Compound  Symmetry  Theory  Result
LiLa₂I₃  I4/mmm  r²SCAN+rVV10  average volume per atom 31.8 Å³/atom
Al15VTe8S16  Pc  r²SCAN+rVV10  density 3.27 g/cc; signed distance to the hull of all other phases (positive above) 30 meV per atom; atomisation energy per atom 4.26 eV atom⁻¹